We ran HISS on La on Hf's site in HfO2 (space group Pca21) (net spin 2 μB at charge +1 and 1 μB at charge 0, in a metastable form at charge 0) (remark: the same atoms are lower as another defect; the host itself traps this carrier about as well; this method missed its lab check) and found that its transition level above valence band (+1/0) is 1.07 eV and its transition level below conduction band (+1/0) is 5.89 eV.